DFT (r2SCAN) gives CaCdO2 (Pnma) a G of 50 GPa and a Young's modulus E of 134 GPa.
r2SCAN+rVV10 gives the (11-20) surface of GeTe2 (P-3m1) an E_vac − E_F of 5.13 eV.
DFT (r2SCAN) predicts that Mg16SeS15(2 1 1) surface (I-43m) has a specific surface energy of 0.91 J/m^2.
an optimally tuned hybrid (PBE-based, with a spin-orbit correction) gives La2Ti2SiO9 (C2/m) a min. direct gap minus E_g (optimally tuned hybrid DFT) of 0.02 eV.
DFT (r2SCAN) gives Zr4PdGa (I422) a B_0 of 120 GPa.
hybrid DFT (HSE06) gives ilmenite-type CuVO3 (R-3) a theoretical energy band gap of 1.45 eV.
r2SCAN+rVV10 gives BeNi7C32O32 (R3) a volume of 15.8 Å³ per atom.
DFT (r2SCAN) gives the (211) surface of MnAuSn (F-43m) a specific surface energy of 1.06 J/m^2.